* diamond cubic Si (Fd-3m), Pt on Si's site next to interstitial O, net spin 0 μB at charge 0 and 1 μB at charge -1: HISS (remark: such values missed their lab check) full width at half maximum of the emission band at 0 K for electron capture at charge 0 0.12 eV, emission bandwidth at 0 K for hole capture by a center of charge -1 0.12 eV
* m-hafnium oxide, Ta-H pair (Ta_Hf–H_i), net spin 0 μB at charge 0 and 1 μB at charge -1: DD-r2SCAN (remark: the host also self-traps holes; such values missed their lab check) emission bandwidth at 0 K for hole capture by a center of charge -1 0.53 eV
* β-Si3N4 (P63/m), vacancy of Si next to interstitial H, net spin 0 μB at charge -1 and 1 μB at charge -2, in a metastable form at charge -1: hybrid DFT (HSE06) (remark: a lower electronic state was found; one charge is never the lowest (negative U); such values missed their lab check) full width at half maximum of the emission band at 0 K for electron capture at charge -1 0.47 eV